{"compound": "SrSiO3", "space_group": "R-3m", "method": "HSE", "theoretical band-gap energy [eV]": 6.46}
{"compound": "BaLa3Te4", "space_group": "R-3m", "method": "r²SCAN+rVV10", "incompressibility [GPa]": 52}
{"compound": "zinc(II) selenide (ZnSe)", "method": "G0W0 from r²SCAN", "offset of the lowest direct bandgap above the fundamental bandgap in one-shot GW before excitonic corrections [eV]": 0.00}
{"compound": "InZr4S8", "space_group": "R-3m", "method": "r²SCAN", "minimum principal-axis plasma energy ħω_p,min [eV]": 0.54, "E_p,mid/E_p,max of the three principal plasma energies": 1, "integrated solar absorptance A_sol of an optically flat surface [%]": 72, "T_vis (daylight, 200 nm thick film) [%]": 6, "−ε_1/ε_2 at 555 nm": 0.00, "reflectance at 555 nm [%]": 30}
{"compound": "LaY3Mn4Si4", "space_group": "P4mm", "method": "r²SCAN+rVV10", "ρ_calc [g cm⁻³]": 5.14, "decomposition energy (negative if stable) [meV atom⁻¹]": 12, "E_coh per atom [eV per atom]": 4.86, "DOS at E_F [per eV per atom]": 0.37}
{"compound": "CrSb2S4Br", "space_group": "C2/m", "system": "temperature: 300", "method": "Boltzmann equation in PET-OMat, on a structure that the potential relaxed and DFT didn't", "remark": "without scattering by spins", "lattice thermal conductivity along the b axis at 300 K from the Boltzmann transport equation with a machine-learning potential [W/(m·K)]": 2.95, "c-axis lattice thermal conductivity at 300 K from the Boltzmann transport equation with a machine-learned potential [W/(m·K)]": 0.49}
{"compound": "ilmenite-type LiAsO3", "space_group": "R-3", "method": "MPB, on r²SCAN with the gap of HSE06", "min. wavelength for anomalous dispersion (negative β_2) in a waveguide [nm]": 532}
{"compound": "RaY2O2", "space_group": "I4/mmm", "method": "r²SCAN+rVV10", "shear modulus of elasticity [GPa]": 18, "Young modulus [GPa]": 47}
{"compound": "barium tritelluride (BaTe3)", "space_group": "P-421m", "method": "PBE0", "theoretical band-gap energy [eV]": 2.18}
{"compound": "Cu(IO3)2", "space_group": "P21", "method": "r²SCAN+U with independent particles and r²SCAN+U's gap", "variation of the optical absorption onset with polarisation [eV]": 0.11, "ion-clamped dielectric constant within the independent-particle approximation (IPA)": 4.72, "α(589 nm) [per μm]": 0.00}
{"compound": "CuHgMn2O6", "space_group": "C2/m", "method": "HSEsol", "average volume per atom [A^3/atom]": 14.0}
{"compound": "ScPt2Si", "space_group": "Pnma", "method": "PBEsol with the coupling to phonons", "linear specific heat coefficient [mJ/(mol K²)]": 4.30}
{"compound": "Zn3Al2SeS5", "space_group": "Cm", "method": "HSE", "formation energy [eV per atom]": -1.05}
{"compound": "NbMo7", "space_group": "P4/mmm", "method": "r²SCAN", "electrical resistivity due to phonon scattering at 300 K in the direction of highest conductivity (r²SCAN plus any spin-orbit coupling correction) [μΩ·cm]": 6.75}
{"compound": "MgZn3Te4", "space_group": "I-42m", "method": "r²SCAN's bands fitted to HSE06's (with spin-orbit coupling)", "band gap used in the calculation (HSE06 with spin-orbit coupling) [eV]": 2.11}
{"compound": "KSc3Se4", "space_group": "P63/mmc", "method": "r²SCAN", "r2SCAN pairing gap variation over the Fermi surface, with spin-orbit correction if any [%]": 79, "clean-limit λ_L (r2SCAN, SOC-corrected where applicable) [nm]": 93, "clean-limit coherence length (r2SCAN, with any SOC correction) [nm]": 122, "electron–phonon coupling constant times mean square phonon energy (r2SCAN, including any spin–orbit correction) [meV²]": 167, "ω_log (r2SCAN, with any SOC correction) [meV]": 14.4}
{"compound": "rock-salt LaSe", "space_group": "Fm-3m", "method": "r²SCAN, from the optical spectrum", "free-carrier plasma frequency ω_p [eV]": 5.46}
{"compound": "CaCu2Si", "space_group": "P21/c", "method": "r²SCAN, quasi-harmonic to first order", "direction-averaged linear expansion coefficient α_L(300 K) computed with the r2SCAN functional [×10⁻⁶ K⁻¹]": 15.2, "mean α_L (r²SCAN, 300–1000 K) [×10⁻⁶ K⁻¹]": 16.0, "average Grüneisen parameter at 300 K (r2SCAN)": 1.64, "isochoric temperature derivative of pressure at 300 K from r2SCAN [MPa/K]": 3.82}
{"compound": "La7Rh5", "space_group": "Cm", "method": "linear response in PBEsol", "electron-phonon coupling constant λ": 0.64}
{"compound": "La2NiTiO6", "space_group": "P21/m", "method": "r²SCAN+U with the gap of HSE06, with independent particles", "365 nm k value of the film": 0.00, "Re(ñ) of the film at 365 nm": 2.42}
{"compound": "Ba2Mg3F10(001)", "space_group": "C2/m", "method": "r²SCAN", "surface energy σ [J/m²]": 0.75}
{"compound": "cation-ordered orthorhombic zinc titanium nitride", "method": "r²SCAN", "incompressibility [GPa]": 171}
{"compound": "Ba4SbAsO", "space_group": "I4mm", "method": "r²SCAN+rVV10", "magnetization M [μB/atom]": 0.00}
{"compound": "Mg2In2S5", "space_group": "P-3m1", "method": "r²SCAN+rVV10", "ρ_calc [g cm⁻³]": 3.64, "decomposition energy (negative if stable) [meV atom⁻¹]": 41, "E_coh per atom [eV per atom]": 3.86}